Computed values

m-HfO₂(1̄11) surface, modified from bare by replacing O with 2 F (5.3 nm⁻²), recoil ejection of HfF from the surface, 20.54 eV kick of the HfF group as a whole away from the surface along its normal, attached through 3 Hf-O and 4 Hf-F bonds, Hf 1.86 Å below the topmost atom, 1.31 nm² cell at 0 K, one trajectory, fragment = kicked atoms with any co-departing ligands, minus dropped ones by r2SCAN molecular dynamics (remark: may be off, as the trajectory didn't conserve energy well) → force pulling the departing fragment back (at 13.13 fs) 3.70 eV/Å, force pulling the departing fragment back (at 23.66 fs) 5.56 eV/Å, force pulling the departing fragment back (at 37.04 fs) 7.25 eV/Å, force pulling the departing fragment back (at 51.36 fs) 7.73 eV/Å, force pulling the departing fragment back (at 68.49 fs) 4.32 eV/Å, force pulling the departing fragment back (at 88.5 fs) 5.69 eV/Å
Al(N(CH₃)₂)(CH₃)/Al-terminated D0₂₃-ZrAl₃(110) by r2SCAN+rVV10//rev-vdW-DF2 (remark: the same calculation in rev-vdW-DF2 missed its lab check) → formation energy (against Al(s), CH4(g), NH3(g) and H2(g)) 0.70 eV
aqueous reaction Si(NH₂)₂(OH)-NH₂ + H₃PO₄ + H₃O⁺ (Si–N cleavage, silicon nitride cluster model), associative mechanism, 3 additional explicit waters, preformed etchant complex at 1 mol/L by PBE0-D3(BJ)/SMD//B3LYP-D4 (remark: this method missed its lab check) → Gibbs energy of the reactant complex relative to the separated reactants (25 °C) -50.4 kJ/mol, Gibbs energy of the first intermediate relative to the separated reactants (adduct, 25 °C) -107.6 kJ/mol, Gibbs energy of the second transition state relative to the separated reactants (H transfer, 25 °C) -100.3 kJ/mol, Gibbs energy of the second intermediate relative to the separated reactants (adduct, 25 °C) -108.1 kJ/mol, Gibbs energy of the third transition state relative to the separated reactants (Si-O forms, 25 °C) -74.3 kJ/mol, Gibbs energy of the third intermediate relative to the separated reactants (adduct, 25 °C) -122.0 kJ/mol
Si-H bond cleavage in Si(GeH₃)₃-H (SiGe cluster model) by aqueous NH₂O⁻, plus 3 explicit H2O, etchant conc. 1 M, proceeding associatively by r2SCAN-D4/SMD//B3LYP-D4 (remark: this method missed its lab check) → Gibbs energy of the reactant complex relative to the separated reactants (25 °C) 28.1 kJ/mol, Gibbs energy of the intermediate relative to the separated reactants (adduct, 25 °C) 7.0 kJ/mol, Gibbs energy of the second transition state relative to the separated reactants (Si-H breaks and H transfer, 25 °C) 67.4 kJ/mol, Gibbs energy of the product complex relative to the separated reactants (25 °C) -40.1 kJ/mol